1. amorphous HfO2 with 6.7 OH/nm², reaction [C5H9O2]* + HfCl4 → Cl* + [C5H9O2]HfCl3* at a full inhibitor layer of pivalic acid (bound by tBuCOOH + OH* → C5H9O2* + H2O; 3.3 per nm²), less one molecule per cell,, surface cell area 1.19 nm²: r²SCAN+rVV10 (remark: not checked against measurements; in the adsorbed product the ligand only bridges to the surface; one patch of a glass that a learned potential made) reaction energy from the separated reactants to the adsorbed products -2.36 eV
2. bare Ru(0001) slab, reaction Ru(tmm)(CO)3 → C7H5O3Ru* + H* (by C-H scission; Ru(tmm)(CO)3 = tricarbonyl(trimethylenemethane)ruthenium) at a full inhibitor layer of 1-hexene (bound by BuCHCH2 → C6H11* + ½ H2; 4.4 per nm²), surface cell area 1.57 nm²: optB88-vdW//r²SCAN+rVV10 (remark: not checked against measurements; the inhibitors move aside, over an unknown barrier) reaction energy from the separated reactants to the adsorbed products 0.99 eV
3. bare TiN(100), reaction Mo(CO)6 → Mo(CO)5* + CO* at a full inhibitor layer of isopropanol (bound by iPrOH → C3H7O* + ½ H2; 5.0 per nm²), less one molecule per cell,, 1.78 nm² cell: rev-vdW-DF2//r²SCAN+rVV10 (remark: not checked against measurements) reaction energy from the separated reactants to the adsorbed products 0.98 eV
4. bare W(110) slab, reaction Mo(cht)(CO)3 → Mo(cht)(CO)2* + CO* (Mo(cht)(CO)3 = tricarbonyl(cycloheptatriene)molybdenum) at a full inhibitor layer of aniline (bound by aniline → C6H6N* + ½ H2; 2.7 per nm²), surface cell area 1.48 nm²: r²SCAN+rVV10 (remark: not checked against measurements) reaction energy from the separated reactants to the adsorbed products -1.67 eV
5. bare Cu(111) slab, reaction CoCp(CO)2 → Co(C5H5)(CO)* + CO* (CoCp(CO)2 = dicarbonyl(cyclopentadienyl)cobalt) at a full inhibitor layer of acetylacetone (enol) (bound by Hacac → C5H7O2* + ½ H2; 2.7 per nm²), surface cell area 1.48 nm²: optB88-vdW//r²SCAN+rVV10 (remark: not checked against measurements; the inhibitors move aside, over an unknown barrier) reaction energy from the separated reactants to the adsorbed products -0.48 eV
6. Mo(110) surface covered by half a monolayer of oxygen on triply coordinated sites in a (2×1) pattern, reaction MoCl5 → MoCl4* + Cl*, surface cell area 1.12 nm²: r²SCAN+rVV10 (remark: not checked against measurements) reaction energy from the separated reactants to the adsorbed products -4.37 eV
7. amorphous MoO3 with an OH density of 4.1 nm⁻², as a model of native Mo oxide, reaction Ru(PhEt)(Et-chd) → C16H21Ru* + H* (by C-H scission; Ru(PhEt)(Et-chd) = (1-ethyl-1,4-cyclohexadiene)(ethylbenzene)ruthenium), surface cell area 1.46 nm²: HSE06-D3(BJ)//r²SCAN+rVV10 (remark: not checked against measurements; one patch of a glass that a learned potential made) reaction energy from the separated reactants to the adsorbed products -2.64 eV
8. (101) surface of α-cristobalite SiO2 with 4.9 single Si-OH groups per nm², reaction O-H* + HfCp(NMe2)3 → O-Hf(NMe2)3* + CpH (with further changes of bonds; HfCp(NMe2)3 = (cyclopentadienyl)tris(dimethylamido)hafnium), surface cell area 1.63 nm²: rev-vdW-DF2//r²SCAN+rVV10 (remark: not checked against measurements; other bonds change too) reaction energy from the separated reactants to the separated products -1.93 eV